Computed values

We ran r²SCAN on Mn2Pd3 (001) (Cmcm) and found that its work function is 4.36 eV.

When BiNi2ScO6 (R3) is calculated with r²SCAN, the bulk modulus is 172 GPa.

We ran r²SCAN on CaZnGe (P-6m2) and found that its volume is 21.8 Å³ per atom.

When MnP4O11 (P-1) is calculated with r2SCAN+U, the density is 2.82 g/cm³ and the energy above competing phases is 5 meV/atom.